Task: estimate the vdW-DF-cx result for SbLaO3 (R3m).
Answer: effective mass of electrons 0.88 mₑ

Task: estimate the DFT-PBEsol result for LiTaPtHg (F-43m).
Answer: effective mass of electrons 2.06 mₑ

Task: estimate the DFT-PBEsol result for ZnInGaTe2Se2 (C2).
Answer: effective mass of electrons 0.10 mₑ

Q: What does DFT (r2SCAN) give for rhombohedral ScC3O6H3 (R3m)?
A: The effective mass of electrons is 1.23 mₑ.

Q: What does DFT-PBEsol give for tetragonal CuNa2RbS2 (I4/mmm)?
A: The effective mass of electrons is 0.37 mₑ.

Q: What does DFT (LDA) give for monoclinic ordered PbSe0.5Te0.25S0.25 (Cm) (remark: doubtful: the gap is so narrow that the bands may be inverted)?
A: The effective mass of electrons is 0.11 mₑ.

Q: What does DFT (r2SCAN) give for orthorhombic ordered Cs0.5K0.5CuCdS2 (Cmm2)?
A: The effective mass of electrons is 0.41 mₑ.

Q: What does AM05 give for Al4Se5S (P1)?
A: The effective mass of electrons is 0.22 mₑ.

Q: What does TM give for rhombohedral InSiP (R3m) (remark: doubtful)?
A: The effective mass of electrons is 0.34 mₑ.

Task: estimate the rSCAN result for orthorhombic B3PAsSb (Imm2).
Answer: effective mass of electrons 0.33 mₑ

Q: What does HSE12s give for triclinic Sn2Ge2RuP4 (P1)?
A: The effective mass of electrons is 0.22 mₑ.

Q: What does DFT-PBEsol give for Na2SiSeO6 (R3)?
A: The effective mass of electrons is 0.63 mₑ.

Task: estimate the LDA+U result for Mg2Zn3O5 (R3m).
Answer: effective mass of electrons 0.26 mₑ

Q: What does HSEsol give for rhombohedral CdPb3Se3Te (R3m)?
A: The effective mass of electrons is 0.20 mₑ.

Task: estimate the hybrid DFT (HSE06) result for tetragonal Zn2Ba2PSbF2 (P4mm).
Answer: effective mass of electrons 0.20 mₑ

Task: estimate the MVS result for orthorhombic ordered Sc0.25In0.5Al0.25N (Amm2).
Answer: effective mass of electrons 0.23 mₑ

Task: estimate the r2SCAN+rVV10 result for rhombohedral VAg3SSe3 (R3m) (remark: doubtful).
Answer: effective mass of electrons 4.10 mₑ

Task: estimate the r2SCAN+rVV10 result for rhombohedral CdSb2PbO6 (R3).
Answer: effective mass of electrons 1.21 mₑ

Q: What does LDA (VWN) give for rhombohedral GaScO3 (R32)?
A: The effective mass of electrons is 0.46 mₑ.

Q: What does hybrid DFT (HSE06) give for LiBa2AgSb2 (P-6m2)?
A: The effective mass of electrons is 0.31 mₑ.

Task: estimate the DFT-PBEsol result for tetragonal InYSbAsO8 (I-4m2).
Answer: effective mass of electrons 0.31 mₑ

Task: estimate the DFT-PBEsol result for hexagonal IrLiTe2 (P63/mmc) (remark: doubtful: the gap is so narrow that the bands may be inverted).
Answer: effective mass of electrons 0.48 mₑ

Task: estimate the DFT-PBEsol result for orthorhombic AlGa3BAs5 (Imm2).
Answer: effective mass of electrons 0.09 mₑ

Q: What does GFN1-xTB (tight binding) give for tetragonal TiSi3C4 (P-4m2) (remark: doubtful)?
A: The effective mass of electrons is 4.82 mₑ.

Task: estimate the rev-vdW-DF2 result for cubic SiAsN (P213).
Answer: effective mass of electrons 0.28 mₑ

Q: What does r2SCAN+D4 give for tetragonal Au2SrO2 (I41/amd)?
A: The effective mass of electrons is 0.15 mₑ.

Task: estimate the DFT (r2SCAN) result for rhombohedral Li2CsAsBr6 (R-3) (remark: doubtful).
Answer: effective mass of electrons 0.98 mₑ

Task: estimate the r2SCAN+rVV10 result for tetragonal ZrAg2CdS4 (I-4).
Answer: effective mass of electrons 0.65 mₑ

Task: estimate the DFT (LDA) result for monoclinic ZnBeI2Br2 (C2).
Answer: effective mass of electrons 0.58 mₑ

Task: estimate the mTASK result for monoclinic ordered Cs0.5Rb0.5ZnI3 (Cm).
Answer: effective mass of electrons 0.78 mₑ

Task: estimate the DFT-PBEsol result for BaRaSe2 (Pmmm) (3 + 3 superlattice) (remark: doubtful).
Answer: effective mass of electrons 0.41 mₑ

Q: What does hybrid DFT (HSE06) give for trigonal ordered NaLaS0.5Se1.5 (P3m1)?
A: The effective mass of electrons is 0.58 mₑ.